Computed values

An O atom (bonded to C, and to Ru of the surface) of intact adsorbed Ru(acac)3 on clean Ru(0001) (surface coverage 0.63 nm⁻²) was studied in r2SCAN+rVV10 (remark: partly dissociated, with a bond stretched by over 18%), where its bond length O-C equals 1.30 Å, its bond length O-Ru (to the surface) equals 2.05 Å and its height above the adsorbate-free surface's top heavy atom equals 2.0 Å.
An O atom (in C2H5O; bonded to C, and to Ga of the surface; accepting an H bond from O) of the adsorbed product of the step OH* + EtOH → OEt* + H2O on hydroxylated β-Ga2O3(010), with 5.8 terminal OH and 5.8 bridging OH per nm² (coverage 0.73 per nm²) was studied in r2SCAN+rVV10 (remark: the product may have lower forms), where its bond length O-C equals 1.42 Å, its bond length O-Ga (to the surface) equals 1.86 Å, its hydrogen-bond length from H to its acceptor (accepted from O) equals 1.61 Å and its height above the adsorbate-free surface's top heavy atom equals -0.4 Å.